Simulation summary

Calculations on ordered Ge₀.₅Si₀.₅O₂ (I4₁md) with DFT-HSE06 yield a formation energy per atom of -2.20 eV atom⁻¹.
Calculations on Y3C2 (C2/m) with DFT-r2SCAN yield a formation energy per atom of -0.40 eV atom⁻¹.
With HSE06+D3, we obtain for ZrBaSb₂ (I4̄2d) a formation energy per atom of -0.61 eV atom⁻¹.
With DFT-r2SCAN, we obtain for IrEr₂Na₃S₆ (C2/m) a formation energy per atom of -1.65 eV atom⁻¹.
With r²SCAN+rVV10, we obtain for ordered K₀.₇₅Na₀.₂₅Ir₂ZnGe₂ (P4mm) a formation energy per atom of -0.30 eV atom⁻¹.
With DFT-HSE06, we obtain for Ti₂Sc₂N₅H (C2) a formation energy per atom of -1.53 eV atom⁻¹.
Calculations on CoRuSiP (Pmn21) with DFT-r2SCAN yield a formation energy per atom of -0.57 eV atom⁻¹.
With DFT-r2SCAN, we obtain for ordered LiSr₁.₅Ca₀.₅YMg₅N₆ (C2/m) a formation energy per atom of -0.98 eV atom⁻¹.
With DFT-r2SCAN, we obtain for KCN (Pmmn) a formation energy per atom of -0.38 eV atom⁻¹. When KCN (I, Fm-3m) is measured, the formation enthalpy is -113.47 kJ/mol, or -0.39201 eV/atom (298.15 K, solution calorimetry).
Calculations on Fe₁₃O₂₀ (P2₁/c) with DFT-r2SCAN yield a formation energy per atom of -1.65 eV atom⁻¹.
With r²SCAN+rVV10, we obtain for K2SrO2 (P-3m1) a formation energy per atom of -1.85 eV atom⁻¹.
With r²SCAN+rVV10, we obtain for Ag₁₀Te (P4/nmm) a formation energy per atom of -0.01 eV atom⁻¹.
Calculations on Sr4Ga6O12(O2) (R3m) with DFT-HSE06 yield a formation energy per atom of -2.25 eV atom⁻¹.
With r²SCAN+D4, we obtain for La3GeTe2 (P-3m1) a formation energy per atom of -1.62 eV atom⁻¹.
With DFT-r2SCAN, we obtain for Ni₄CaKP₄ (P4/mmm) a formation energy per atom of -0.72 eV atom⁻¹.
Calculations on Ba2InSbSe5 (Cmc21) with r²SCAN+rVV10 yield a formation energy per atom of -1.40 eV atom⁻¹.
Calculations on Ta₂Al₂LaSr₃O₁₂ (P4̄m2) with DFT-r2SCAN yield a formation energy per atom of -3.33 eV atom⁻¹.
Calculations on KB₅C (P4/nmm) with DFT-r2SCAN yield a formation energy per atom of -0.20 eV atom⁻¹.
Calculations on C49 HfSi₂ (Cmcm) with DFT-r2SCAN yield a formation energy per atom of -0.56 eV atom⁻¹.
Calculations on AlRh₃La₂ (R3̄m) with DFT-r2SCAN yield a formation energy per atom of -0.89 eV atom⁻¹.
Calculations on W₄KN₅ (P4/mmm) with r²SCAN+rVV10 yield a formation energy per atom of -0.35 eV atom⁻¹.
Calculations on Os₃NiCa₂ (P6₃/mmc) with DFT-r2SCAN yield a formation energy per atom of 0.01 eV atom⁻¹.
With HSEsol, we obtain for MoO₃ (Pbcn) a formation energy per atom of -1.92 eV atom⁻¹. As measured, MoO3 (Pnma) has a formation enthalpy of -180 kcal/mol, or -1.95 eV/atom.
Calculations on NiFe₂K (Cmcm) with DFT-r2SCAN yield a formation energy per atom of 0.68 eV atom⁻¹.